DFT results

According to HSE06 hybrid DFT, aluminum-site magnesium in AlGa3N4 (P-43m) (remark: further charges may be stable) has a (0/-1) thermodynamic transition level above the valence band edge of 0.44 eV and a (0/-1) thermodynamic transition level below the conduction band edge of 3.19 eV.
According to HSE06 hybrid DFT, a tellurium-on-zinc antisite defect in BeTe2Zn (Pmn21) has a (+2/+1) thermodynamic transition level above the valence band edge of 0.17 eV, a (+2/+1) thermodynamic transition level below the conduction band edge of 2.45 eV, a (+1/0) thermodynamic transition level above the valence band edge of 0.47 eV, a (+1/0) thermodynamic transition level below the conduction band edge of 2.16 eV, a (0/-1) thermodynamic transition level above the valence band edge of 1.53 eV and a (0/-1) thermodynamic transition level below the conduction band edge of 1.10 eV.